We ran DFT-HSE06 on the BiISr2 (11-20) surface (R-3m) (7.3 Å thick layer) and found that its calculated band gap is 0.77 eV. When an atomically thin sheet of alpha-ruthenium triiodide (R-3) (1 monolayer) is calculated with r2SCAN+rVV10+SOC (remark: doubtful: so small a gap may close between the k-points), the calculated band gap is 0.04 eV. We ran PBEsol+DMFT on the Co2Ni (100) surface (I4/mmm) (4.9 Å thick layer) and found that its calculated band gap is 0.00 eV. When the GeHfTe (100) surface (P4/nmm) (9.6 Å thick layer) is calculated with DFT-HSE06, the calculated band gap is 0.00 eV. When the (100) surface of Li2AgAsS4 (I-42m) (5.5 Å film) is calculated with DFT-r2SCAN, the calculated band gap is 2.32 eV. When the (10-10) surface of UHg2 (P6/mmm) (17.6 Å film) is calculated with DFT-HSE06, the calculated band gap is 0.00 eV. When CoGe4Pt2 (C2/m) is calculated with DFT-PBEsol, the calculated band gap is 0.00 eV. We ran HSE06@PBE on a (001)-oriented surface of scheelite-type sodium rhenate(VII) (5.8 Å thick layer) and found that its calculated band gap is 5.42 eV. We ran DFT-HSE06 on the Si6Ti2V (001) surface (C222) (19.4 Å thick layer) and found that its calculated band gap is 0.00 eV. We ran DFT-HSE06 on the BaGa2Pd2Y (11-20) surface (P-3m1) (9.0 Å thick layer) and found that its calculated band gap is 0.00 eV. When the B2V2Zr (100) surface (I4/mmm) (8.5 Å thick layer) is calculated with DFT-HSE06, the calculated band gap is 0.00 eV. When the HgTi (110) surface (P4/mmm) (12.7 Å thick layer) is calculated with HISS, the calculated band gap is 0.00 eV. When Al2NP (Cm) is calculated with DFT-HSE06, the calculated band gap is 0.87 eV. When the Br2LiRb (100) surface (Immm) (4.3 Å thick layer) is calculated with HISS, the calculated band gap is 5.97 eV. When NbS6Sn2 (C2/m) is calculated with DFT (LDA), the calculated band gap is 0.00 eV. We ran DFT-HSE06 on Cs2AgCoI6 (P-3m1) and found that its calculated band gap is 1.66 eV. We ran rev-vdW-DF2 on ClH2HgN (Pmma) and found that its calculated band gap is 2.46 eV. We ran r2SCAN+SOC on the AuCu (110) surface (Pm-3m) (6.5 Å thick layer) and found that its calculated band gap is 0.00 eV. We ran HISS on Ga6P5As (P31m) and found that its calculated band gap is 2.34 eV. When a (110)-oriented film of Au4CaSc (thickness of about 10 Å, with substitution of the outermost Au by Pd) is calculated with vdW-DF, the calculated band gap is 0.00 eV. We ran M06-SX on NbPtSi (Pnma) and found that its calculated band gap is 0.00 eV. We ran vdW-DF-cx on the L12 Pt3Zr (111) surface (6.9 Å thick layer) and found that its calculated band gap is 0.00 eV. We ran DFT-r2SCAN on TiWCo6Al4 (Pmmm) and found that its calculated band gap is 0.00 eV. When the (100) surface of TiRh5Zn2 (I4/mmm) (5.9 Å film) is calculated with DFT-r2SCAN, the calculated band gap is 0.00 eV.